DFT results

We ran LAK on Mg on Zr's site in a stack of monoclinic ZrO2(010) between TiN(001) electrodes with 5.5 more O per nm² (3.2 Å from the electrode's outer plane at interface 1, in the monoclinic ZrO2, at a site bonded to 7 O, 9.2×10¹³ per cm²) (remark: one site in one model; only its sign was checked against measurements) and found that its shift of the electron barrier (positive if the effective work function rises) is 0.20 eV.

When an oxygen vacancy in a stack of (001)-oriented monoclinic HfO₂ between two TiN(111) electrodes (interface 1, 2.1 Å from the electrode's outermost plane, site bonded to 2 Hf and 1 Ti, 6.3×10¹³ /cm²) is calculated with DFT-HSE06 (remark: one site in one model; only its sign was checked against measurements), the shift of the electron barrier (positive if the effective work function rises) is -0.04 eV.

When an O vacancy in a stack of amorphous Ta2O5 between TiN(001) electrodes with 5.2 more O per nm² (2.0 Å from the electrode's outer plane at interface 1, at a site bonded to 1 Ta + 1 Ti, 8.6×10¹³ per cm²) is calculated with DFT-PBEsol (remark: one site in one model; only its sign was checked against measurements), the shift of the electron barrier (positive if the effective work function rises) is 0.01 eV.

We ran DFT-HSE06 on V_N in a TaN(001)/a-HfO₂/TaN(001) stack with 4.8 extra O atoms per nm² (N = 8.0×10¹³ cm⁻², inside the electrode at 4.4 Å from interface 1, first shell of 6 Ta) (remark: one site in one model; only its sign was checked against measurements) and found that its shift of the electron barrier (positive if the effective work function rises) is -0.02 eV.